Computed values

At the r2SCAN+rVV10 level, CaIr2GaAl (P4/nmm) shows a volume of 18 Å³ per atom.

According to DFT (r2SCAN), Ag8Sb6O19 (I23) has a density of 7.52 g/cm³, an energy above competing phases of 32 meV/atom and a states at Fermi level of 0.03 per eV per atom.

According to RPBE, the (111) surface of tetragonal Cu1 Ni12 V1 Zn2 (I4/mmm, No. 139) (remark: on (111), next to Ni and V) has a barrier to splitting gaseous N2 in RPBE of 0.98 eV, a barrier to splitting adsorbed N2 in RPBE of 1.21 eV, a transition-state energy for splitting N2 in RPBE of 0.98 eV and an energy of N2's fragments side by side in RPBE of -0.87 eV.

According to DFT (r2SCAN), the (212̄) surface of monoclinic Cu9 Ga2 Ir1 Ni2 Pt2 (P2/m, No. 10) (remark: on (21−2), C next to Ir, H to Cu and Ir) has an energy of CH4's fragments side by side in r2SCAN of -0.26 eV.

According to DFT (r2SCAN), tetragonal Cs1 Ir2 Pr3 Ru6 Sb2 Si6 (P4̄m2, No. 115) has a volume of 20 Å³ per atom.

At the DFT (r2SCAN) level, trigonal Be2 Si2 Th1 Y1 (P3̄m1, No. 164) shows a mean energy of a set of vacancies of 2.69 eV.

At the G0W0 with spin-orbit coupling level, NbS2I2 (C2/m) shows a theoretical band gap of 2.5 eV.

According to DFT (r2SCAN), tetragonal Bi1 Ni1 O4 (I4₁md, No. 109) has a formation energy of -0.9 eV per atom.

According to r2SCAN+rVV10, rhombohedral (CH₄)₃(S₆) (R3, No. 146) has a formation energy of -0.2 eV per atom.

According to hybrid DFT (HSE06), rhombohedral In1 S2 Sm1 (R3̄m, No. 166) (remark: 4f levels left out) has a theoretical band gap of 1.8 eV.

According to DFT (r2SCAN), the (101̄) surface of triclinic Li1 O2 W1 (P1̄, No. 2) has a surface energy of 2.1 J/m².

At the DFT (r2SCAN) level, trigonal Ir1 Pd7 Sb8 (P3̄m1, No. 164) shows a formation energy of -0.4 eV per atom.

According to a hydrogen-like model (on r2SCAN's band mass), a hydrogen interstitial (Hᵢ) in tetragonal bismuth copper oxytelluride (BiCuOTe) (P4/nmm, No. 129) (remark: a hydrogen-like estimate) has a defect's donor level, below the conduction-band bottom of 0.00 eV and a defect's deepest level, from the nearer band edge of 0.00 eV.

According to DFT (PBEsol), Ca4Cu2Te3 (P-3m1) has a bulk modulus of 46 GPa.

At the r2SCAN+rVV10, without spin-orbit coupling, at 300 K level, monoclinic Be1 Mg2 Te4 Zn1 (Pc, No. 7) shows a density-of-states mass of the electrons of 0.93 mₑ and a density-of-states mass of the holes of 1.67 mₑ.

At the DFT (r2SCAN) level, the (201) surface of La3NbO7 (Cmcm) shows a surface energy of 1.1 J/m².

At the r2SCAN+rVV10 level, triclinic S31 Si16 (P1, No. 1) shows a volume of 22 Å³ per atom.

According to DFT (r2SCAN), orthorhombic Co3 La1 (Pnma, No. 62) has a net magnetic moment of 1.1 μB per atom.

At the r2SCANh level, PdZn15Ge8Si8As32 (P-4) shows a formation energy of -0.2 eV per atom.

At the RPBE level, triclinic Mo5 Re1 Sb1 Te7 (P1, No. 1) (slab: large) shows an adsorption energy of H by RPBE of -0.27 eV, an adsorption energy of Cl by RPBE of -0.89 eV and an adsorption energy of H less that of Cl by RPBE of 0.62 eV.

According to DFT (r2SCAN), rhombohedral Ca3 Cu1 Ga2 P3 S1 (R3m, No. 160) has a bulk modulus of 71 GPa.

According to r2SCAN+rVV10, tetragonal Pt2 Sn3 Zr1 (P4̄m2, No. 115) has a shear modulus of 44 GPa and a Young's modulus of 118 GPa.

At the hybrid DFT (HSE06) level, orthorhombic Cu1 Rb2 Se2 Ta1 Te2 (Fdd2, No. 43) shows a theoretical least direct gap of 2.31 eV.

At the hybrid DFT (HSE06) level, monoclinic Li4 Mg5 O12 Ta2 (C2, No. 5) shows a theoretical band gap of 5.5 eV.